DFT results

crystal; case; theory; remark; mean electron affinity χ of the two faces, referenced to the bulk conduction band minimum [eV]
a free-standing (001) film of 6 cation layers cut from tetragonal (P42/nmc) ZrO2; indexed on a 3.6 × 3.6 × 5.2 Å cell, with 2 HCl taken up on each face per 26 Å² cell; HSE06 on r2SCAN+rVV10 geometries; "not checked against measurements; sensitive to the arrangement of H; the k-mesh can miss a band edge"; 4.28
slab model of the orthorhombic Pbcn Hf₀.₅Zr₀.₅O₂ (100) surface (free-standing, 6 cation layers); bare slab biaxially strained by +1.5%, Hf and Zr on alternating cation planes, indices based on a 4.9 × 5.7 × 5.2 Å unit cell; one-shot HSE06 on r2SCAN+rVV10 orbitals and geometries; "not checked against measurements; the k-mesh can miss a band edge"; 2.57